conversion of adsorbed MoF₆ and adsorbed hydrogen into adsorbed MoF₅ and adsorbed HF on Mo(321) | harmonic transition-state theory on rev-vdW-DF2 (remark: this method missed its lab check on barriers; only an estimate, as no saddle converged; a reactant or product has no intact minimum) | log10 kb (s⁻¹ per site, unit coverages) at 300 °C 3.1
the reaction SiHOC(CH3)(CHC(CH3)(O))* → SiOC(CH3)(CHC(CH3)(O))* + H* on Rh(211) | harmonic transition-state theory on r2SCAN+rVV10//rev-vdW-DF2 (remark: the same calculation in rev-vdW-DF2 missed its lab check on barriers; the slab's lower magnetic state isn't used) | log10 kb (s⁻¹ per site, unit coverages) at 300 °C 4.2